DFT results

one Ta adatom on strained Cu(100) (εxx = εyy = +1.5%)
functional: r2SCAN+rVV10
remark: not checked against measurements; functionals disagree on its spin
ΔE_hop, easy direction: 0.721 eV
exchange diffusion barrier with a surface atom: 0.402 eV